First-principles data

Formula; measured; Theory; Remark; Result
ZrC (100)–1L-α-In2Se3 (octahedral In down) interface; -; r2SCAN+rVV10 with HSE06 band edges; this method failed a lab check: a barrier's change between two contacts, against spectra; "electron barrier -0.522 eV; hole barrier 2.06 eV"
WSi2 contact to Si (110), with Ti segregated at the interface; -; r2SCAN with HSE06 band edges; this method failed its lab check; "electron barrier 0.48 eV; hole barrier 0.64 eV"
CoAl(110) on AlF3(10−10) (rhombohedral trifluoride structure); -; r2SCAN+rVV10 with HSE06 band edges; -; electron barrier 2.63 eV
Os contact to AlGaAs2 (001); -; r2SCAN with HSE06 band edges; "this method failed a lab check: a barrier's change between two contacts on one III–V crystal; this method failed a lab check: a barrier's change between two nitrides or other such compounds on Si or Ge"; "electron barrier 0.91 eV; hole barrier 0.83 eV"
Zr2Pd contact to AlGaN2 (000-1); -; r2SCAN with HSE06 band edges; this method failed its lab check; "electron barrier 1.38 eV; hole barrier 2.80 eV"
BeCu contact to 4H-SiC (0001); -; r2SCAN with HSE06 band edges; this method failed its lab check; "electron barrier 1.33 eV; hole barrier 1.80 eV"
C2/m TaTe2(20-1) on Fd-3m C(110); -; r2SCAN+rVV10 with HSE06 band edges; this method failed a lab check: a barrier's change between two metals on one substrate; "electron barrier 3.68 eV; hole barrier 1.63 eV"
Ag (001)/SnO2-terminated BaSnO3 (001) (cubic perovskite structure) interface; -; r2SCAN+rVV10 with HSE06 band edges; -; electron barrier 0.17 eV
MgGa2 contact to GaN (0001); -; r2SCAN with HSE06 band edges; this method failed its lab check; "electron barrier 0.84 eV; hole barrier 2.32 eV"
Re contact to Si (100); Re on Si: Schottky barrier for electrons = 0.75 eV (lightly doped n-type, diode saturation current); r2SCAN with HSE06 band edges; -; "electron barrier 0.46 eV; hole barrier 0.66 eV"
Ti5Sn3 contact to Ge (110); -; r2SCAN with HSE06 band edges; this method failed its lab check; "electron barrier 0.51 eV; hole barrier 0.15 eV"
P4/nmm ZrSiSe (001)/Pm-3m KMgH3 (100) interface; -; r2SCAN+rVV10 with HSE06 band edges; this method failed a lab check: a barrier's change between two metals on one substrate; "electron barrier 3.02 eV; hole barrier 0.60 eV"
amorphous Sc2O3 on Ga2AsP; -; r2SCAN with hybrid band edges; "a learned potential made the glass; this method failed its lab check"; "electron barrier 1.44 eV; hole barrier 2.522 eV"
I4/mcm Mo5Si3 (100)/P213 RuSi (100) interface; -; r2SCAN+rVV10 with HSE06 band edges; this method failed a lab check: a barrier's change between two metals on one substrate; "electron barrier 0.42 eV; hole barrier 0.28 eV"
Zr2Rh contact to BP (110); -; r2SCAN with HSE06 band edges; this method failed its lab check; "electron barrier 1.04 eV; hole barrier 0.91 eV"
Cmcm CrB (010)/P41212 TeO2 (101) interface; -; r2SCAN+rVV10 with HSE06 band edges; this method failed a lab check: a barrier's change between two metals on one substrate; "electron barrier 1.64 eV; hole barrier 2.49 eV"
CrB contact to Si (111); -; r2SCAN with HSE06 band edges; this method failed its lab check; "electron barrier 0.57 eV; hole barrier 0.55 eV"
P4/mmm MnPt (110)/P63/mmc GaS (0001) interface; -; r2SCAN+rVV10 with HSE06 band edges; this method failed a lab check: a barrier's change between two metals on one substrate; "electron barrier 0.45 eV; hole barrier 1.83 eV"
Be on CdS(10-10); -; r2SCAN with HSE06 band edges; "this method failed a lab check: a barrier's change between two contacts on one III–V crystal; this method failed a lab check: a barrier's change between two nitrides or other such compounds on Si or Ge"; "electron barrier -0.22 eV; hole barrier 2.38 eV"
NbPt2 contact to GaAs (100); -; r2SCAN with HSE06 band edges; this method failed its lab check; "electron barrier 0.60 eV; hole barrier 0.63 eV"
Cu (001)/ZrO2-terminated BaZrO3 (001) (cubic perovskite structure) interface; -; r2SCAN+rVV10 with HSE06 band edges; -; electron barrier 1.43 eV
Fm-3m PaAs(100) on P-4m2 InGaP2(001) [zincblende (100)]; -; r2SCAN+rVV10 with HSE06 band edges; this method failed a lab check: a barrier's change between two metals on one substrate; "electron barrier 0.76 eV; hole barrier 1.02 eV"
Co (0001)–1L-MoTe2 interface; -; r2SCAN+rVV10 with HSE06 band edges; this method failed a lab check: a barrier's change between two contacts, against spectra; "electron barrier 0.625 eV; hole barrier 0.751 eV"
RuO2 contact to AlGaAs2 (001); -; r2SCAN with HSE06 band edges; "this method failed a lab check: a barrier's change between two contacts on one III–V crystal; this method failed a lab check: a barrier's change between two nitrides or other such compounds on Si or Ge"; "electron barrier 1.00 eV; hole barrier 0.74 eV"